Computed values

gas-phase reaction Mn(nacnac)2 → Mn(nacnac) + nacnac, nacnac: N,N'-dimethyl-2,4-pentanediiminato
functional: PBE0-D3(BJ)
reactant Mn-N distance to the leaving group: 2.069 angstrom
Σ(Wiberg-Mayer bond orders) to the leaving ligand: 0.64
q_Bader(LG), reactant (LG = leaving group): -0.71 e
non-ZPE-corrected dissociation energy to fragments in their unrelaxed geometries: 446 kJ mol⁻¹